Crystal & Symmetry & Functional & Result \\
\hline
Y6RuBr10 & P-1 & r2SCAN+rVV10 & me* (14° from [11−1]) 5.3 m₀; me* (13° from [111]) 12 m₀; electron effective mass at 17° from the a axis 19 m₀ \\
RbAl(NH2)4 & P4/n & r2SCAN+rVV10 & E above hull 0.0 meV atom⁻¹; cohesive energy (E_coh) 3.63 eV per atom; ρ 2.20 g/cm³ \\
Y2Mg2Co & C2/c & r2SCAN & mean Bader atomic volume of yttrium 23.7 Å^3; mean Bader atomic volume of magnesium 18.7 Å^3; mean Bader atomic volume of cobalt 36.1 Å^3 \\
LiCeSi2 & Pnma & r2SCAN & maximum local spin magnetic moment μ_spin within a sphere 0.95 μ_B \\